Ba2Sr2Sb2O [I4/mmm] was studied in DFT-r2SCAN, where its unit-cell parameter a equals 5.089 angstrom, its unit-cell edge length c equals 18.01 angstrom, its ρ_calc equals 5.053 g/cm³ and its mean NN distance equals 2.947 angstrom.
Within DFT-PBEsol, VTa₇ [#47] (biaxially strained by -0.8% in the (100) plane) is found to have a volume per atom of 17.1 Å³/atom.
GaNi₃C [#221] was studied in WC, where its density of states within about 0.2 eV of the Fermi energy equals 0.455 states/eV per atom.
Within PET-OMAD-S (machine-learned potential), GaAlNSb [P2/m] is found to have a lowest optical phonon frequency at Γ (imaginary shown as negative) of 22.81 1/cm.
CrW₃B₄ [#44] (ε_[100] = +1.5%, uniaxial) was studied in DFT-r2SCAN, where its unit-cell parameter a equals 3.123 angstrom, its lattice parameter b equals 3.078 angstrom, its unit-cell edge length c equals 16.57 angstrom, its ρ_calc equals 13.49 g/cm³, its mean NN distance equals 2.074 angstrom and its shortest center-to-vertex distance in the W coordination polyhedron equals 2.292 angstrom.
TaCs₂OI₅ [#107] was studied in MACE-MPA-0 (machine-learned potential) (remark: without LO-TO splitting), where its highest-frequency Γ mode without LO–TO splitting equals 954 1/cm.
Within DFT-PBEsol, Ta₂O₅ [#51] is found to have a direction-averaged hole mass mh (harmonic mean) of 1.765 m₀.
Al₂Mg₂Se₅ [#164] (+4.5% [1-100]/[0001] shear strain) was studied in DFT-r2SCAN, where its effective mass of electrons equals 0.21 m₀.